First-principles data

According to r²SCAN, Ti substituting for Si at the (211) twin boundary in C11b MoSi2 (substituting for Si 2.0 Å from the boundary plane, one solute atom per 0.85 nm²) (remark: not checked against measurements) has an E_seg relative to a substitutional site in bulk MoSi2 (negative if bound) of -0.37 eV.